Computed values

According to transition-state theory on optB88-vdW//r²SCAN+rVV10 (no better than guessing on published processes), the initial uptake of HfCl4 after the inhibitor bis(dimethylamino)dimethylsilane (100 Pa; a layer with a one-molecule gap in each cell wherever it stays) on clean Mo(110) surface versus an a-SiO$_{2}$ surface with 4.1 OH groups per nm² (precursor gas at 10 Pa) (remark: r2SCAN+rVV10 missed its lab check on sticking probabilities; first steps on ideal surfaces, not a film's selectivity; one patch of a glass that a learned potential made; the slab has a lower form; this approach missed its lab check on selectivity; uptake on Mo(110) may be too high; uptake on SiO2 may be too high) has a log10(R_Mo(110)/R_SiO$_{2}$) for uptake at 150 °C of 0.1, a log10(R_Mo(110)/R_SiO$_{2}$) for uptake at 250 °C of 0.5 and a log10(R_Mo(110)/R_SiO$_{2}$) for uptake at 350 °C of 1.0.